{"compound": "4H-SiC", "system": "chlorine atom occupying a carbon lattice site complexed with a magnesium atom occupying a silicon lattice site, 4H polytype, charge 0, spin 1/2, on the hexagonal site of C and the quasi-cubic site of Si, about C1 symmetry, nucleus: C with 4 Si at 1.88 to 1.90 Å, 4.39 Å from the atom with the most spin", "method": "DD-PBE0 on HSE06 geometries", "isotropic ¹³C hyperfine coupling a [MHz]": 23.9, "axial ¹³C hyperfine coupling b (A∥ = a + 2b) [MHz]": 1.50, "net spin on the atom (in its Voronoi cell) [electrons]": 0.016}
{"compound": "diamond (C)", "system": "sodium on a lattice site, charge 0, spin 3/2, about Td symmetry, nucleus: C with 4 C at 1.48 to 1.55 Å, 1.48 Å from the atom with the most spin, mean of 12 alike", "method": "r2SCAN on HSE06 geometries", "remark": "in a test radical the isotropic part was over 25% off the all-electron value", "isotropic ¹³C hyperfine coupling a [MHz]": -6.87, "axial ¹³C hyperfine coupling b (A∥ = a + 2b) [MHz]": 0.56}
{"compound": "α-Al2O3", "space_group": "R-3c", "system": "C on O's site next to Zr on Al's site, charge 0, spin 1/2, about C1 symmetry, nucleus: C with 3 Al at 1.92 to 2.01 Å and 1 Zr at 2.04 Å, part of the defect and with the most spin", "method": "HSE06", "isotropic ¹³C hyperfine coupling a [MHz]": 52.3, "axial ¹³C hyperfine coupling b (A∥ = a + 2b) [MHz]": 65.0, "net spin on the atom (in its Voronoi cell) [electrons]": 0.734, "net s spin on the atom (in its PAW sphere) [electrons]": 0.020, "net p spin on the atom (in its PAW sphere) [electrons]": 0.371}